When MoH* dissociation to Mo* and H* on the Mo(321) surface is calculated with rev-vdW-DF2, the dTS(Mo-H), breaking bond is 3.23 Å, the imaginary frequency of the transition state (magnitude, rigid slab) is 248 cm⁻¹, the Bader charge on the adsorbate in the transition state (net) is -0.54 e and the zero-point energy correction to the forward activation energy is -0.02 eV.